| crystal | case | theory | remark | result |
|---|---|---|---|---|
| zinc blende silicon carbide | Bi incorporated on the Si sublattice (BiSi), atoms exchanged with reservoirs of the pure elements | r²SCAN with HSE06 band edges | not converged with the cell's size; not checked against measurements | energy of defect formation with the Fermi level at the gap centre 5.03 eV; thermodynamically stable charge state at EF = E_VBM + Eg/2 1 e |
| a-SiO₂ with an OH site density of 4.1 sites/nm² | HfCl4 adsorbed on a full inhibitor layer of (dimethylamino)trimethylsilane (bound by SiMe3(NMe2) + H* → SiC3H9* + C2H7N; 2.8 per nm²), less one molecule per cell,, surface cell area 1.45 nm² | rev-vdW-DF2//r²SCAN+rVV10 | not checked against measurements; one patch of a glass that a learned potential made; the slab has a lower form | adsorption energy for molecular (undissociated) adsorption, negative if favourable -0.67 eV |
| a-Si₃N₄ with an areal density of 4.3 per nm² for NH₂ and 4.3 per nm² for NH | reaction N-H* + Hf(OiPr)4 → N-Hf(OiPr)3* + iPrOH (Hf(OiPr)4 = tetraisopropoxohafnium), surface cell area 2.33 nm² | r²SCAN+rVV10 | not checked against measurements; its edge-sharing tetrahedra may be unusually reactive; one patch of a glass that a learned potential made; the slab has a lower form | energy of the adsorbed products relative to the separated reactants -1.28 eV; net reaction energy with reactants and products at infinite separation -0.59 eV; E_des of the gaseous product 0.69 eV |
| wurtzite Al₀.₆₇Sc₀.₃₃N co-doped with Zn (4.17% of cation sites) and Si (4.17% of cation sites) | 0 GPa, Al₂₈Sc₁₆Si₂Zn₂N₄₈ quasirandom supercell, single configuration | r²SCAN+rVV10 | - | (Z*11 + Z*22)/2 of Zn, mean, with axis 3 along c 1.77 e; mean transverse (Born) effective charge Z*T of Zn for displacement and polarization along c 1.88 e; (Z*11 + Z*22)/2 of N, mean, with axis 3 along c -2.75 e; mean transverse (Born) effective charge Z*T of N for displacement and polarization along c -2.93 e |
| the gas-phase oxidative addition Ir(Me-amd)(CO)2 + HCl → IrH(Me-amd)Cl(CO)2 | Me-amd: N,N'-dimethylacetamidinate | transition-state theory with Eckart tunneling on ωB97M-V//ωB97X-D3(BJ) | this method missed its lab check on rates; may be far slower at low pressure | log10 k at 100 °C (high-pressure limit, k in cm³ molecule⁻¹ s⁻¹) -21.3; log10 k at 200 °C (high-pressure limit, k in cm³ molecule⁻¹ s⁻¹) -19.7; log10 k at 300 °C (high-pressure limit, k in cm³ molecule⁻¹ s⁻¹) -18.6; log10 k at 400 °C (high-pressure limit, k in cm³ molecule⁻¹ s⁻¹) -17.8 |
| pristine β-Ga₂O₃(010) | O atom (in ClMoO2; bonded to Mo, and to Ga of the surface) of the adsorbed product of the step MoO2Cl2 → MoO2Cl* + Cl*, adsorbed at an areal density of 0.73/nm² | r²SCAN ΔSCF on r²SCAN+rVV10 geometries | not checked against measurements; the surface is metastable, as it has a lower form; the product may have lower forms | O 1s binding energy shift relative to O bonded to Mo in gas-phase MoO₂Cl₂ -1.45 eV; initial-state term of ΔEB(O 1s) relative to O attached to Mo in MoO₂Cl₂ gas -0.08 eV; final-state component ΔE_final of the O 1s shift from O bonded to Mo in MoO₂Cl₂ gas -1.37 eV |
| gas-phase dissociative ionization e⁻ + IrCp(CO)(SMe2) → IrCp(SMe2) + CO⁺ + 2 e⁻ | - | B2GP-PLYP-D3(BJ)//ωB97X-D3(BJ) | not checked against measurements; a ground state's spin is unsure | thermochemical reaction threshold ΔE(0 K) 17.15 eV |
| Au_2 on clean ZrN(100) | non-reacted adsorption configuration | RPBE | the same calculation in r2SCAN+rVV10 missed its lab check; the program warned about an electronic state | energy of the heaped or upright form less the flat-lying form 1.26 eV |
| H penetration into Ru(0001) | H coverage 1.7 atoms/nm², from the most stable surface site to the most stable subsurface site up to 2.15 Å deep | RPBE on rescaled rev-vdW-DF2 geometries | - | effective barrier for the overall process, ZPE not included 1.02 eV |
| amorphous InGaZnO₄ | O atom (bonded to 2 Ga and 1 Zn; 3.92 Å from the defect) at interstitial H (charge -1; as a hydroxyl; nearest metals Ga at 2.2 Å, Zn at 2.4 Å, Ga at 2.4 Å, In at 2.9 Å and Ga at 3.0 Å) | r2SCAN meta-GGA | such values missed their lab check; a learned potential made the glass; metals trap two of the electrons, and in HSE06 such forms are almost never as stable as charge +1; includes a lasting rearrangement of the glass | C_Q (e²qQ/h) of ¹⁷O 5.43 MHz; quadrupolar asymmetry parameter ηQ 0.23 |
| buckled-dimer p(2×2) phase of the clean Si₀.₅Ge₀.₅ (100) face | SiH2Cl2 adsorbed, 1.22 nm² supercell, gas pressure 10 Pa | transition-state theory on r²SCAN+rVV10 | not checked against measurements; a lower, reacted state exists; one random arrangement of the alloy | log10 of the equilibrium fractional coverage of the molecular (non-dissociated) precursor state at 250 °C, ignoring its reactions -8.0 |
| bare Ru(0001) versus methylated amorphous SiO₂ (a model of SiOCH), with 2.8 Si-CH₃ and 1.4 OH per nm² | initial uptake of tricarbonyl(2,3-dimethylbutadiene)ruthenium after the inhibitor (dimethylamino)trimethylsilane (100 Pa; a layer with a one-molecule gap in each cell wherever it stays, which leaves SiOCH with none), precursor partial pressure 10 Pa | transition-state theory on optB88-vdW//r²SCAN+rVV10 (no better than guessing on published processes) | r2SCAN+rVV10 missed its lab check on sticking probabilities; first steps on ideal surfaces, not a film's selectivity; one patch of a glass that a learned potential made; the limits are for a further step that takes 1 s or no time; the slab may have a lower form; this approach missed its lab check on selectivity; uptake on Ru(0001) may be too high; uptake on SiOCH may be too low | lower limit of log_10[R_uptake(Ru(0001))/R_uptake(SiOCH)] at 250 °C 9.7; lower limit of log_10[R_uptake(Ru(0001))/R_uptake(SiOCH)] at 350 °C 9.2; upper limit of log10(R_Ru(0001)/R_SiOCH) for uptake at 250 °C 11.5; upper limit of log10(R_Ru(0001)/R_SiOCH) for uptake at 350 °C 11.7 |
| dissociative electron ionisation of an isolated Ta(O)H₂ molecule giving neutral Ta(O)H, H⁺ and 2 outgoing electrons | - | ωB97M-V//ωB97X-D3(BJ) | not checked against measurements; a ground state's spin is unsure | thermochemical reaction threshold ΔE(0 K) 16.78 eV |
| the fourth transition state in the aqueous cleavage of the Si-O bond of SiF3-OSi(OH)3 (a cluster model of SiO2) by water (helped by NH3) | 3 further explicit waters, etchant at 1 mol/L, associative path; at this point: 3 H transfers | B3LYP-D4/C-PCM | - | Si–O distance to the leaving group 1.824 Å; absolute value of the imaginary frequency 579 cm⁻¹ |
| gaseous RuOF | name: fluorooxoruthenium | r²SCAN-D4//ωB97X-D3(BJ) | not checked against measurements; a ground state's spin is unsure | IP_vert 9.25 eV; AIE 9.21 eV; VEA 1.86 eV; adiabatic electron affinity (AEA) 2.15 eV; anion vertical detachment energy 2.66 eV |
| TiN/o-Hf₀.₅Zr₀.₅O₂/TiN stack in short circuit ((001)-oriented Pca2_1 film, Ti-terminated (111) electrodes) | 8 cation planes thick, ordered alloy, rock-salt TiN strained to fit the film, abrupt single-domain model, polarization counted from cubic fluorite, with 1 O added for each outermost cation at its top interface, polarized toward the top interface | LDA on r²SCAN+rVV10 geometries | not checked against measurements; a band edge is near the Fermi level in r2SCAN+rVV10, so carriers may spill into the film | out-of-plane electric field in the film (negative when opposite to the polarization) -2.5 MV/cm |